Relaxed structures from a DFT study of a regular Si-O bond near the interface of SiO2 on Si0.75Ge0.25(001) strained to Si

They can include metastable forms and reference structures, such as a clean host or a free molecule. Learned potentials proposed many of the starting structures, and made any amorphous part.

A reaction's end (FGe20H7O69Si113), relaxed in r2SCAN:
210
Lattice="10.8886 0 0 0 10.8886 0 0.5327 0.1803 30.2467" pbc="T T T"
O 2.816 8.207 0.145
O 8.331 2.717 0.249
Si 1.658 7.112 0.588
Si 3.938 9.329 0.617
Si 1.283 1.302 0.717
Si 4.414 4.115 0.65
Si 9.149 9.111 0.742
Si 7.256 1.573 0.766
Si 9.443 3.791 0.833
Si 7.457 7.388 0.753
Si 2.815 5.423 1.838
Si 5.583 8.215 1.931
Si 2.83 0.05 1.961
Si 8.323 5.535 1.962
Si 0.101 8.212 1.963
Si 5.692 2.773 2.063
Si 8.3 10.857 2.092
Si 0.05 2.628 2.181
Si 4.207 6.786 3.248
Si 4.217 1.409 3.322
Si 1.505 4.087 3.316
Si 1.475 9.565 3.336
Si 7.006 4.162 3.397
Si 9.703 6.815 3.369
Si 6.854 9.56 3.399
Si 9.618 1.288 3.515
Si 2.874 8.181 4.644
Si 2.878 2.77 4.702
Ge 5.535 5.458 4.735
Si 8.298 8.196 4.701
Ge 5.51 0.029 4.782
Si 8.316 2.765 4.775
Ge 0.141 5.422 4.755
Ge 0.129 10.83 4.834
Ge 1.523 1.406 6.143
Si 4.192 4.088 6.146
Ge 1.538 6.846 6.12
Ge 6.946 6.85 6.136
Si 4.156 9.507 6.131
Ge 6.931 1.419 6.166
Si 9.665 4.068 6.173
Si 9.611 9.486 6.18
Si 11.017 2.735 7.55
Si 5.548 2.766 7.538
Si 8.303 5.438 7.511
Si 2.868 5.455 7.529
Si 5.544 8.202 7.519
Si 11.004 8.162 7.52
Si 2.846 10.881 7.521
Si 8.293 10.894 7.535
Si 4.186 1.389 8.86
Si 9.638 1.377 8.904
Si 1.512 4.08 8.886
Si 6.948 4.092 8.887
Si 4.203 6.838 8.897
Si 9.652 6.799 8.87
Si 1.476 9.523 8.875
Si 6.916 9.544 8.884
Si 8.296 8.17 10.207
Si 2.88 2.745 10.257
Si 8.298 2.753 10.277
Ge 5.57 5.446 10.276
Ge 11 5.413 10.265
Si 2.847 8.207 10.26
Ge 5.525 10.919 10.26
Ge 10.992 10.865 10.283
Si 9.593 9.48 11.635
Ge 1.529 1.377 11.664
Ge 6.896 1.423 11.692
Si 4.216 4.074 11.678
Si 9.648 4.07 11.692
Ge 1.508 6.807 11.664
Ge 6.974 6.838 11.679
Si 4.16 9.573 11.665
Si 11.029 2.718 13.031
Si 2.905 5.438 13.048
Si 10.932 8.118 13.005
Si 5.557 8.247 12.976
Si 8.226 10.829 12.98
Si 5.537 2.79 13.143
Si 8.324 5.437 13.083
Si 2.851 10.905 13.117
Si 9.609 1.288 14.249
Si 4.268 6.893 14.342
Si 1.409 9.449 14.319
Si 1.541 4.063 14.379
Si 6.874 9.534 14.418
Si 4.188 1.414 14.527
Si 6.969 4.139 14.494
Si 9.632 6.808 14.484
Si 10.889 10.762 15.612
Si 8.373 2.657 15.687
Si 2.82 8.169 15.674
Ge 11.068 5.408 15.791
Ge 5.767 5.765 15.826
Si 8.255 8.221 15.798
Si 3.024 2.969 15.886
Ge 5.574 10.923 15.894
O 1.039 0.881 16.372
Si 10.066 3.621 16.978
Si 4.202 4.599 17.026
Si 7.29 1.173 17.14
Si 1.792 6.593 17.064
Si 3.951 9.622 17.087
Si 9.397 9.753 17.096
O 2.353 2.62 17.393
Si 0.826 2.047 17.485
Ge 6.92 7.193 17.499
O 2.974 5.564 17.638
O 8.355 10.913 17.646
H 3.006 10.543 17.776
O 4.983 3.977 18.312
H 9.57 3.996 18.308
O 6.778 2.019 18.439
O 1.093 7.25 18.378
O 9.967 8.968 18.422
Si 5.315 8.569 18.616
H 2.009 4.665 18.779
O 0.372 1.318 18.851
Si 6.282 3.415 19.092
O 7.504 4.487 19.138
O 9.577 6.404 19.135
Si 10.618 7.658 19.14
F 1.214 4.341 19.17
Si 7.998 6.03 19.363
O 5.913 9.85 19.474
O 4.713 7.529 19.745
Si 10.902 1.212 20.417
O 5.79 3.133 20.587
O 11.03 8.078 20.645
O 9.294 1.102 20.698
O 0.671 10.709 20.946
O 4.638 0.799 21.029
O 7.762 6.343 20.953
Si 5.602 10.398 20.975
O 0.586 2.508 21.155
O 3.21 2.966 21.235
Si 4.525 7.652 21.358
Si 4.679 2.36 21.466
Si 10.911 9.377 21.6
O 7.007 10.84 21.62
O 3.018 7.189 21.715
Si 8.575 0.187 21.84
O 1.528 4.902 21.841
O 4.851 9.193 21.769
Si 1.766 3.284 21.919
O 9.327 9.641 21.855
O 5.532 6.693 22.17
Si 7.026 6.129 22.389
Si 2.346 6.038 22.639
O 6.992 4.568 22.842
O 5.197 2.56 22.99
O 0.775 9.113 22.995
O 8.772 0.903 23.269
O 1.689 2.711 23.426
O 3.545 5.246 23.383
O 7.715 6.978 23.587
Si 6.226 3.509 23.812
O 1.433 6.711 23.782
H 2.139 3.176 24.138
Si 0.679 8.068 24.218
O 10.04 7.705 24.507
O 7.247 2.555 24.618
Si 8.12 1.198 24.708
O 5.401 4.355 24.923
Si 3.981 5.114 24.922
Si 8.583 7.216 24.933
O 7.199 10.812 25.152
O 1.335 8.705 25.531
O 2.804 4.206 25.582
O 4.097 6.571 25.593
O 9.346 1.446 25.733
O 8.691 5.81 25.747
O 7.966 8.375 25.896
O 5.448 8.848 25.972
H 2.867 10.63 26.121
Si 6.898 9.569 26.156
O 0.768 2.716 26.403
Si 4.559 7.679 26.678
Si 2.16 9.476 26.684
Si 10.163 2.248 26.865
Si 2.049 3.582 26.868
O 9.348 3.614 27.21
Si 8.96 5.192 27.22
O 3.246 8.408 27.288
O 3.114 2.623 27.612
O 5.27 4.186 27.671
O 6.948 10.201 27.655
O 1.642 4.811 27.825
O 5.414 6.869 27.804
O 1.126 9.998 27.817
O 10.181 6.037 27.905
O 5.39 1.473 27.966
O 10.347 1.206 28.099
O 7.603 5.364 28.075
Si 4.574 2.836 28.265
Si 6.023 5.467 28.352
Si 6.164 0.252 28.716
Si 0.576 5.555 28.779
Si 11.023 10.796 28.812
O 9.918 9.763 29.41
O 1.364 6.766 29.506
O 5.101 10.216 29.521
H 7.711 7.335 29.564
O 7.223 0.949 29.709
O 10.911 4.479 29.843
O 4.439 3.118 29.856
H 2.343 2.426 29.976
O 5.775 5.376 29.959
O 0.932 0.381 30.131

A reaction's end (FGe20H7O69Si113), relaxed in r2SCAN:
210
Lattice="10.8886 0 0 0 10.8886 0 0.5327 0.1803 30.2467" pbc="T T T"
O 2.823 8.203 0.148
O 8.333 2.715 0.255
Si 4.399 4.124 0.629
Si 1.662 7.112 0.594
Si 3.942 9.327 0.627
Si 1.276 1.29 0.697
Si 7.254 1.568 0.757
Si 7.462 7.38 0.768
Si 9.149 9.1 0.755
Si 9.437 3.79 0.852
Si 2.823 5.428 1.844
Si 5.594 8.216 1.939
Si 2.83 0.05 1.957
Si 5.687 2.776 2.04
Si 8.327 5.532 1.983
Si 0.109 8.21 1.97
Si 8.306 10.858 2.09
Si 0.068 2.629 2.174
Si 4.228 1.409 3.315
Si 1.523 4.085 3.321
Si 4.225 6.784 3.251
Si 1.49 9.562 3.339
Si 7.009 4.15 3.395
Si 9.721 6.811 3.38
Si 6.873 9.559 3.406
Si 9.638 1.285 3.507
Si 2.902 8.186 4.643
Si 2.903 2.771 4.705
Ge 5.557 5.458 4.737
Si 8.324 8.198 4.709
Ge 5.534 0.036 4.782
Si 8.34 2.764 4.77
Ge 0.171 5.426 4.765
Ge 0.152 10.834 4.834
Ge 1.553 1.404 6.145
Si 4.225 4.086 6.15
Ge 1.581 6.85 6.124
Ge 6.977 6.844 6.138
Si 4.19 9.508 6.132
Ge 6.968 1.417 6.169
Si 9.695 4.066 6.172
Si 9.648 9.485 6.185
Si 5.593 2.771 7.54
Si 8.344 5.44 7.514
Si 2.916 5.461 7.533
Si 0.168 8.172 7.524
Si 5.585 8.204 7.52
Si 2.886 10.883 7.521
Si 8.339 10.898 7.539
Si 0.167 2.739 7.552
Si 4.234 1.388 8.855
Si 9.687 1.381 8.915
Si 1.564 4.084 8.882
Si 6.997 4.091 8.897
Si 4.256 6.839 8.908
Si 9.712 6.798 8.86
Si 1.527 9.534 8.89
Si 6.97 9.54 8.881
Si 8.375 8.178 10.195
Ge 5.584 10.922 10.248
Si 2.942 2.756 10.25
Si 8.351 2.754 10.292
Ge 11.055 5.412 10.262
Ge 5.637 5.455 10.292
Si 2.9 8.21 10.269
Ge 11.06 10.894 10.306
Si 9.658 9.495 11.636
Ge 1.603 1.421 11.692
Ge 6.944 1.416 11.699
Si 4.28 4.07 11.68
Si 9.723 4.062 11.701
Ge 1.554 6.806 11.667
Ge 7.093 6.829 11.673
Si 4.236 9.574 11.658
Si 5.678 8.253 12.931
Si 2.955 5.426 13.037
Si 10.987 8.128 13.009
Si 8.292 10.838 12.987
Si 11.099 2.752 13.087
Si 8.435 5.428 13.108
Si 2.948 10.935 13.105
Si 5.603 2.79 13.159
Si 4.399 6.86 14.235
Si 9.674 1.288 14.275
Si 1.504 9.475 14.265
Si 6.958 9.526 14.419
Si 1.599 4.125 14.459
Si 7.084 4.101 14.501
Si 9.729 6.81 14.528
Si 4.267 1.422 14.566
Si 3.023 8.225 15.492
Si 10.963 10.728 15.595
Si 8.492 2.663 15.774
Ge 5.813 5.699 15.759
Si 8.285 8.173 15.82
Si 3.043 2.945 15.935
Ge 0.352 5.57 15.939
Ge 5.707 10.935 15.902
O 1.043 0.934 16.33
Si 10.164 3.742 17.034
Si 4.28 4.544 17.005
Si 4.032 9.657 17.021
Si 2.164 6.792 17.077
Si 9.52 9.639 17.093
Si 7.443 1.102 17.209
Si 0.827 2.057 17.478
O 2.361 2.615 17.455
Ge 6.839 7.151 17.466
O 3.196 5.632 17.607
H 3.05 10.615 17.589
O 8.504 10.813 17.7
O 5.067 3.833 18.238
O 2.135 7.934 18.289
O 10.202 8.725 18.301
H 9.68 4.104 18.382
O 6.881 1.893 18.532
Si 5.296 8.581 18.617
O 11.182 1.25 18.782
Si 6.314 3.301 19.101
F 0.597 6.313 19.068
O 7.504 4.402 19.154
H 2.348 7.581 19.163
Si 10.469 7.516 19.349
Si 7.699 5.997 19.417
O 9.192 6.574 19.454
O 5.933 9.844 19.479
O 4.705 7.569 19.801
Si 10.845 1.276 20.357
O 5.759 3.106 20.593
O 9.248 1.203 20.701
O 10.998 8.168 20.724
O 4.549 0.813 20.933
O 0.565 2.647 20.92
Si 5.564 10.447 20.941
O 7.293 6.264 20.967
O 0.622 10.82 20.991
O 3.162 3.009 21.218
Si 4.609 2.352 21.434
Si 4.457 7.735 21.407
Si 10.856 9.493 21.647
O 6.942 10.952 21.6
O 1.484 4.997 21.654
O 2.913 7.295 21.66
Si 8.509 0.295 21.837
Si 1.692 3.379 21.803
O 4.805 9.275 21.777
O 9.264 9.747 21.854
O 5.326 6.806 22.395
Si 2.235 6.113 22.548
Si 6.785 6.12 22.485
O 6.767 4.563 22.928
O 5.085 2.48 22.981
O 0.701 9.24 23.055
O 8.682 1.007 23.271
O 1.46 2.837 23.303
O 3.378 5.286 23.342
O 7.627 6.937 23.602
O 1.271 6.756 23.662
Si 6.041 3.451 23.859
H 1.867 3.278 24.057
Si 0.576 8.108 24.2
O 9.925 7.776 24.453
Si 8.022 1.215 24.726
O 7.083 2.534 24.683
O 5.154 4.269 24.936
Si 3.798 5.131 24.886
Si 8.512 7.209 24.929
O 7.156 10.778 25.125
O 2.582 4.265 25.525
O 3.995 6.575 25.568
O 1.251 8.627 25.554
O 8.705 5.809 25.737
O 9.243 1.474 25.755
O 7.881 8.338 25.914
O 5.376 8.846 25.954
H 2.78 10.587 26.041
Si 6.833 9.554 26.147
O 0.702 2.683 26.435
Si 4.487 7.673 26.657
Si 2.089 9.454 26.664
Si 10.086 2.245 26.893
Si 1.976 3.579 26.857
O 9.304 3.628 27.243
Si 8.948 5.214 27.226
O 3.186 8.409 27.283
O 3.121 2.655 27.521
O 6.9 10.203 27.636
O 5.298 4.18 27.654
O 5.354 6.86 27.769
O 1.076 10.018 27.793
O 1.614 4.783 27.859
O 10.176 6.05 27.908
O 5.358 1.474 27.971
O 10.263 1.189 28.115
O 7.585 5.43 28.06
Si 4.557 2.853 28.235
Si 6.003 5.483 28.335
Si 6.144 0.258 28.714
Si 0.56 5.563 28.796
Si 10.978 10.79 28.813
O 9.899 9.736 29.415
O 1.366 6.77 29.509
O 5.097 10.218 29.531
H 7.724 7.327 29.578
O 7.223 0.954 29.69
O 4.389 3.153 29.822
H 2.332 2.386 29.927
O 10.887 4.5 29.861
O 5.755 5.392 29.94
O 0.898 0.377 30.126

A reaction's end (FGe20H7O69Si113), relaxed in HSE06:
210
Lattice="10.8886 0 0 0 10.8886 0 0.5327 0.1803 30.2467" pbc="T T T"
O 2.824 8.2 0.171
O 8.329 2.719 0.277
Si 1.668 7.104 0.608
Si 3.944 9.323 0.64
Si 1.29 1.289 0.726
Si 4.423 4.123 0.657
Si 7.257 1.571 0.781
Si 7.469 7.387 0.781
Si 9.161 9.114 0.761
Si 9.444 3.788 0.855
Si 2.828 5.425 1.856
Si 5.591 8.211 1.949
Si 2.827 0.037 1.979
Si 8.326 5.531 1.985
Si 0.106 8.205 1.977
Si 5.69 2.771 2.07
Si 8.302 10.856 2.105
Si 0.056 2.618 2.187
Si 4.215 1.406 3.328
Si 1.512 4.08 3.32
Si 4.213 6.786 3.263
Si 7.005 4.156 3.407
Si 9.707 6.813 3.382
Si 1.477 9.555 3.351
Si 6.86 9.557 3.409
Si 9.621 1.287 3.523
Si 2.881 2.766 4.708
Ge 5.537 5.454 4.745
Si 2.878 8.177 4.654
Si 8.302 8.194 4.707
Si 8.318 2.763 4.78
Ge 0.148 5.416 4.759
Ge 0.129 10.825 4.842
Ge 5.511 10.915 4.786
Ge 1.524 1.404 6.147
Ge 1.541 6.84 6.126
Ge 6.949 6.848 6.142
Si 4.158 9.505 6.137
Ge 6.933 1.416 6.17
Si 4.191 4.084 6.152
Si 9.668 4.065 6.175
Si 9.61 9.482 6.186
Si 5.548 2.764 7.539
Si 2.87 5.45 7.533
Si 8.307 5.434 7.511
Si 5.545 8.201 7.521
Si 11.005 8.158 7.52
Si 2.848 10.877 7.523
Si 8.293 10.891 7.536
Si 11.016 2.732 7.551
Si 4.187 1.387 8.857
Si 9.636 1.376 8.901
Si 1.513 4.076 8.884
Si 6.95 4.088 8.883
Si 4.202 6.836 8.895
Si 9.652 6.797 8.866
Si 1.476 9.519 8.871
Si 6.917 9.541 8.883
Si 8.296 8.167 10.2
Si 2.881 2.742 10.25
Si 8.297 2.75 10.272
Ge 5.57 5.443 10.269
Ge 11 5.412 10.26
Si 2.845 8.204 10.255
Ge 5.526 10.918 10.256
Ge 10.991 10.862 10.275
Si 9.592 9.476 11.626
Ge 1.529 1.374 11.655
Ge 6.895 1.421 11.691
Si 4.215 4.071 11.668
Si 9.645 4.068 11.683
Ge 1.506 6.806 11.662
Ge 6.972 6.837 11.67
Si 4.156 9.572 11.656
Si 11.026 2.717 13.015
Si 2.906 5.433 13.037
Si 10.928 8.12 12.998
Si 5.552 8.246 12.962
Si 8.227 10.822 12.971
Si 5.531 2.789 13.135
Si 8.32 5.434 13.07
Si 2.848 10.902 13.107
Si 9.612 1.288 14.232
Si 4.265 6.893 14.326
Si 1.408 9.451 14.311
Si 1.538 4.058 14.361
Si 6.867 9.529 14.402
Si 4.18 1.413 14.515
Si 6.964 4.139 14.479
Si 9.622 6.808 14.467
Si 10.879 10.759 15.597
Si 8.371 2.654 15.659
Si 2.821 8.168 15.659
Ge 11.065 5.407 15.759
Ge 5.761 5.766 15.81
Si 8.234 8.209 15.782
Si 3.01 2.964 15.873
Ge 5.568 10.919 15.875
O 1.014 0.859 16.395
Si 10.059 3.624 16.946
Si 4.191 4.598 17.006
Si 1.785 6.591 17.039
Si 7.286 1.175 17.113
Si 3.951 9.617 17.075
Si 9.377 9.746 17.064
O 2.337 2.612 17.372
Si 0.81 2.048 17.478
Ge 6.909 7.185 17.496
O 2.962 5.561 17.614
O 8.347 10.912 17.611
H 3.003 10.539 17.752
O 4.987 3.983 18.284
H 9.549 4.017 18.264
O 1.075 7.25 18.343
O 6.777 2.03 18.404
O 9.953 8.959 18.381
Si 5.308 8.569 18.615
H 1.995 4.686 18.758
O 0.351 1.359 18.86
Si 6.276 3.415 19.07
O 7.498 4.484 19.134
O 9.568 6.412 19.131
Si 10.608 7.663 19.113
F 1.213 4.356 19.159
Si 7.995 6.024 19.363
O 5.902 9.848 19.47
O 4.711 7.534 19.748
Si 10.895 1.234 20.424
O 5.772 3.123 20.558
O 11.031 8.104 20.605
O 9.293 1.124 20.719
O 0.667 10.727 20.932
O 4.637 0.794 21.026
O 7.765 6.327 20.953
Si 5.602 10.397 20.97
O 0.587 2.517 21.172
O 3.208 2.956 21.249
Si 4.533 7.655 21.361
Si 4.679 2.354 21.456
Si 10.909 9.39 21.573
O 7.009 10.837 21.604
O 3.031 7.186 21.718
Si 8.573 0.189 21.839
O 4.854 9.195 21.769
O 9.328 9.648 21.831
Si 1.77 3.287 21.934
O 1.538 4.903 21.853
O 5.55 6.71 22.172
Si 7.036 6.13 22.392
Si 2.35 6.046 22.645
O 6.983 4.574 22.851
O 5.21 2.556 22.972
O 0.769 9.117 22.966
O 8.758 0.878 23.28
O 1.692 2.717 23.439
O 3.543 5.26 23.399
O 7.741 6.97 23.587
Si 6.221 3.504 23.808
O 1.428 6.728 23.771
H 2.122 3.19 24.155
Si 0.683 8.09 24.201
O 10.048 7.735 24.516
O 7.245 2.553 24.608
Si 8.115 1.198 24.714
O 5.383 4.328 24.923
Si 3.978 5.11 24.933
Si 8.597 7.229 24.936
O 7.193 10.823 25.18
O 1.355 8.742 25.495
O 2.792 4.217 25.594
O 4.117 6.561 25.604
O 9.345 1.462 25.727
O 8.72 5.832 25.759
O 7.963 8.385 25.888
O 5.45 8.844 25.992
Si 6.896 9.572 26.171
H 2.879 10.647 26.152
O 0.772 2.713 26.417
Si 4.558 7.674 26.687
Si 2.161 9.483 26.679
Si 10.163 2.25 26.866
Si 2.049 3.583 26.88
O 9.356 3.621 27.209
Si 8.972 5.199 27.226
O 3.237 8.401 27.275
O 3.123 2.634 27.617
O 5.29 4.179 27.683
O 6.937 10.2 27.672
O 1.634 4.798 27.845
O 5.404 6.862 27.818
O 1.11 9.983 27.804
O 10.187 6.034 27.929
O 5.384 1.471 27.997
O 10.34 1.193 28.087
O 7.608 5.377 28.067
Si 4.579 2.842 28.278
Si 6.031 5.467 28.359
Si 6.163 0.251 28.738
Si 0.578 5.548 28.803
Si 11.024 10.791 28.806
O 9.929 9.765 29.43
O 1.378 6.748 29.53
H 7.728 7.326 29.594
O 5.111 10.216 29.553
O 7.225 0.95 29.725
O 4.431 3.139 29.863
O 10.908 4.484 29.87
H 2.382 2.417 30.01
O 5.791 5.373 29.964
O 0.949 0.39 30.107

A reaction's end (FGe20H7O69Si113), relaxed in HSE06:
210
Lattice="10.8886 0 0 0 10.8886 0 0.5327 0.1803 30.2467" pbc="T T T"
O 2.831 8.196 0.174
O 8.33 2.716 0.283
Si 4.405 4.132 0.638
Si 1.671 7.105 0.613
Si 3.946 9.32 0.649
Si 1.282 1.278 0.71
Si 7.253 1.567 0.773
Si 7.474 7.378 0.795
Si 9.159 9.104 0.772
Si 9.438 3.787 0.875
Si 2.834 5.429 1.862
Si 2.826 0.037 1.975
Si 5.684 2.774 2.049
Si 8.331 5.529 2.006
Si 0.114 8.204 1.982
Si 5.6 8.212 1.955
Si 8.307 10.856 2.102
Si 0.073 2.62 2.183
Si 4.226 1.405 3.321
Si 1.53 4.078 3.326
Si 4.231 6.783 3.265
Si 7.008 4.144 3.405
Si 9.726 6.809 3.392
Si 1.492 9.551 3.353
Si 6.878 9.555 3.415
Si 9.64 1.282 3.516
Si 2.906 2.767 4.711
Ge 5.559 5.453 4.747
Si 2.907 8.181 4.652
Si 8.328 8.196 4.714
Ge 5.535 0.033 4.785
Si 8.342 2.761 4.774
Ge 0.177 5.42 4.769
Ge 0.152 10.828 4.841
Ge 1.554 1.4 6.149
Ge 1.585 6.843 6.129
Ge 6.981 6.841 6.143
Si 4.192 9.504 6.136
Ge 6.971 1.413 6.171
Si 4.226 4.081 6.155
Si 9.698 4.061 6.174
Si 9.648 9.48 6.191
Si 5.595 2.768 7.54
Si 8.348 5.434 7.513
Si 2.919 5.455 7.536
Si 0.17 8.168 7.523
Si 5.586 8.201 7.521
Si 2.889 10.878 7.522
Si 8.341 10.894 7.54
Si 0.167 2.735 7.553
Si 4.236 1.384 8.85
Si 9.687 1.377 8.912
Si 1.565 4.079 8.878
Si 7.001 4.086 8.892
Si 4.257 6.836 8.906
Si 9.714 6.794 8.854
Si 1.529 9.528 8.886
Si 6.971 9.535 8.878
Si 2.944 2.751 10.24
Si 8.378 8.174 10.184
Ge 5.585 10.919 10.242
Si 8.351 2.749 10.287
Ge 11.057 5.41 10.255
Ge 5.64 5.451 10.284
Si 2.899 8.205 10.263
Ge 11.061 10.889 10.299
Si 9.658 9.489 11.626
Si 4.234 9.571 11.647
Ge 1.605 1.416 11.68
Ge 6.944 1.412 11.696
Si 4.281 4.063 11.668
Si 9.723 4.059 11.689
Ge 1.554 6.802 11.663
Ge 7.096 6.827 11.661
Si 5.679 8.25 12.912
Si 2.958 5.418 13.023
Si 10.983 8.127 13
Si 8.294 10.829 12.977
Si 11.1 2.75 13.068
Si 5.598 2.786 13.148
Si 8.435 5.425 13.093
Si 2.947 10.93 13.092
Si 4.402 6.856 14.211
Si 9.68 1.285 14.253
Si 1.504 9.475 14.252
Si 1.598 4.118 14.439
Si 6.954 9.518 14.404
Si 7.081 4.1 14.479
Si 9.722 6.809 14.514
Si 4.261 1.414 14.551
Si 3.026 8.217 15.466
Si 10.958 10.725 15.578
Si 8.49 2.658 15.737
Ge 5.813 5.699 15.74
Si 8.269 8.162 15.807
Si 3.034 2.935 15.916
Ge 0.35 5.563 15.909
Ge 5.7 10.924 15.885
O 1.026 0.91 16.349
Si 10.156 3.737 16.996
Si 4.276 4.535 16.978
Si 2.162 6.778 17.04
Si 4.024 9.644 17.005
Si 9.504 9.639 17.061
Si 7.438 1.107 17.175
O 2.348 2.612 17.428
Si 0.816 2.058 17.468
Ge 6.824 7.146 17.462
O 3.189 5.619 17.57
H 3.042 10.606 17.56
O 8.499 10.82 17.661
O 5.071 3.839 18.212
O 2.144 7.925 18.243
H 9.653 4.109 18.334
O 10.192 8.733 18.268
O 6.884 1.91 18.491
Si 5.284 8.582 18.613
O 11.173 1.295 18.794
F 0.575 6.342 19.039
Si 6.309 3.303 19.08
H 2.336 7.579 19.12
O 7.495 4.405 19.156
Si 10.449 7.539 19.327
Si 7.692 5.997 19.42
O 9.174 6.599 19.438
O 5.911 9.848 19.471
O 4.704 7.574 19.802
Si 10.84 1.3 20.367
O 5.742 3.09 20.563
O 9.247 1.224 20.716
O 10.985 8.198 20.692
O 4.541 0.805 20.943
O 0.56 2.661 20.946
Si 5.559 10.445 20.937
O 7.315 6.254 20.977
O 0.616 10.838 20.984
O 3.157 3.004 21.226
Si 4.606 2.347 21.426
Si 4.465 7.735 21.407
Si 10.849 9.51 21.63
O 6.943 10.952 21.579
O 1.495 5 21.669
O 2.926 7.295 21.67
Si 8.503 0.304 21.835
Si 1.696 3.384 21.819
O 4.815 9.272 21.779
O 9.261 9.761 21.842
O 5.343 6.808 22.387
Si 6.798 6.12 22.491
Si 2.239 6.122 22.558
O 6.765 4.567 22.938
O 5.094 2.484 22.964
O 0.692 9.246 23.034
O 8.661 0.998 23.277
O 1.471 2.844 23.318
O 3.375 5.303 23.362
O 7.637 6.931 23.614
O 1.264 6.773 23.655
Si 6.036 3.45 23.857
H 1.865 3.291 24.071
Si 0.574 8.127 24.189
O 9.927 7.797 24.458
Si 8.014 1.219 24.732
O 7.074 2.533 24.68
O 5.141 4.252 24.935
Si 3.797 5.129 24.9
Si 8.521 7.221 24.937
O 7.151 10.788 25.15
O 2.578 4.273 25.542
O 1.261 8.658 25.53
O 4.012 6.567 25.583
O 9.241 1.491 25.748
O 8.728 5.831 25.754
O 7.882 8.352 25.913
O 5.38 8.842 25.975
H 2.789 10.601 26.065
Si 6.831 9.559 26.163
O 0.705 2.681 26.444
Si 4.488 7.669 26.669
Si 2.089 9.46 26.662
Si 10.087 2.248 26.891
Si 1.974 3.581 26.869
O 9.313 3.635 27.242
Si 8.955 5.22 27.236
O 3.178 8.404 27.274
O 3.123 2.666 27.533
O 5.31 4.175 27.667
O 6.888 10.207 27.652
O 5.345 6.854 27.785
O 1.065 10.007 27.788
O 1.6 4.774 27.874
O 10.176 6.046 27.937
O 5.347 1.474 28.004
O 10.259 1.178 28.101
O 7.586 5.434 28.055
Si 4.556 2.859 28.251
Si 6.006 5.481 28.343
Si 6.14 0.259 28.737
Si 0.56 5.556 28.819
Si 10.979 10.789 28.81
O 9.909 9.74 29.434
O 1.379 6.751 29.533
H 7.741 7.314 29.607
O 5.106 10.218 29.562
O 7.22 0.957 29.707
O 4.38 3.174 29.831
O 10.885 4.502 29.889
O 5.768 5.389 29.948
H 2.373 2.378 29.966
O 0.909 0.39 30.108
